Calculated properties

Formula, Symmetry, Functional, Result
elpasolite K₂NaLuF₆, -, r2SCAN, formation energy from the elements -3.55 eV atom⁻¹
TiNbMn2, P4/mmm, r2SCAN, mean Bader atomic volume of titanium 10.0 Å³; mean Bader atomic volume of niobium 14.3 Å³; mean Bader atomic volume of manganese 15.3 Å³
Y₅Pd₄Ge₆, "Immm, orthorhombic", r2SCAN, average volume per atom 19.7 A^3/atom
Pb₆(BAs₄O₁₆)(AsO₄), "P4̄, tetragonal", r2SCAN, valence-band separation Ev1 − Ev2 0.00 eV
La2Pd3ZnGa4, P-4m2, r2SCAN, absolute value of the nuclear quadrupole coupling constant of zinc 4.41 MHz; highest ν_NQR(Zn) 1.32 MHz
HfNb₂In, "P4/mmm, tetragonal", r2SCAN, occupation n_5d per Hf atom 3.0; centre of gravity of the occupied Hf 5d states with respect to the Fermi energy -1.82 eV; occupation n_4d per Nb atom 4.3; centre of gravity of the occupied Nb 4d states with respect to the Fermi energy -1.64 eV; occupation n_5s per In atom 1.0; centre of gravity of the occupied In 5s states with respect to the Fermi energy -6.57 eV
TlLaP₂Se₆, "P2₁/c, monoclinic", r2SCAN+rVV10, energy above the hull (EAH) 0.0 meV/atom; cohesive energy 3.82 eV atom⁻¹; crystallographic density Dx 5.44 g/cm^3; formation energy with SOC -0.814 eV atom⁻¹
Pd2ScF8, C2/m, r2SCAN, "plasma energy ħω_p 1.86 eV; RMS Fermi velocity 4.12 ×10⁵ m/s; ρ0 × λ 58.5 ×10⁻¹⁶ Ω m²; ωp,min 0.06 eV; largest intraband plasma frequency 3.21 eV; resistivity–mean free path product along the best axis 19.5 ×10⁻¹⁶ Ω m²"
Pu(BF₄)₃, "P6₃/m, hexagonal", r2SCAN, energy above the hull (EAH) 0.0 meV/atom; cohesive energy 5.36 eV atom⁻¹; crystallographic density Dx 4.08 g/cm^3; formation energy with SOC -3.330 eV atom⁻¹
CrTi4S8, C2/m, r2SCAN, elastic stiffness C46 -6.3 GPa
CsNa₂CuS₂, "I4/mmm, tetragonal", r2SCAN+rVV10, effective mass of conduction electrons within the a–b plane 0.42 m_0; effective electron mass in the c direction 0.30 m_0
CaCu4Ga6, P-6m2, r2SCAN, theoretical bandgap 0.00 eV